Calculated properties

Within r2SCAN, an Zr atom occupying an Ni site in amorphous Ni50Zr50 (mean over sites) (remark: a learned potential made the glass) is found to have a Bader charge on the Zr atom of 0.30 e, a volume of the Bader basin of Zr of 19.6 Å^3, a local moment on the Zr atom of 0 Bohr magnetons and a shortest interatomic distance from Zr of 2.63 angstrom.

A surface Zr atom (bonded to 6 O, and to F of the adsorbate; 0.8 Å below the adsorbate-free surface's top heavy atom; one of 2 alike) beside intact adsorbed ClF3 on clean m-ZrO2(-111) (coverage 0.75 per nm²) was studied in r2SCAN on r2SCAN+rVV10 geometries (remark: at best metastable, as a reacted form is lower), where its ground-state Bader charge of Zr equals 2.65 e, its QTAIM charge of Zr in the presence of the core hole, including the hole's charge equals 2.71 e and its highest minus lowest initial-state Zr 3d5/2 core-level shift (CLS) among like atoms equals 0.33 eV.

Within r2SCAN+rVV10, single Zr atom on free-standing ML h-BN with an N-rich 5-7 tilt grain boundary (N-N bonds, misorientation 21.8°) (where it lands from below) is found to have a Bader charge on the Zr atom of 0.44 e, a Hirshfeld-partitioned spin magnetization on Zr of 3.10 Bohr magnetons, a net spin moment of 4 Bohr magnetons, a closest Zr–N distance of 2.47 angstrom and a closest Zr–B distance of 2.53 angstrom.

A complex of Zr replacing La and a H interstitial defect (Zr_La–H_i) in hexagonal La2O3 (charge 0, on the O site with 4 La at 2.37 to 2.45 Å, atom: Zr with 6 O at 2.10 to 2.20 Å, part of the defect) was studied in r2SCAN, where its ground-state Bader charge of Zr equals 2.60 e.

Within r2SCAN, a complex of Zr replacing Y and a H interstitial defect (Zr_Y–H_i) in bixbyite Y2O3 (charge 0, on the Y site with 6 O at 2.28 Å, atom: Zr with 6 O at 2.07 to 2.15 Å, part of the defect) is found to have a ground-state Bader charge of Zr of 2.63 e.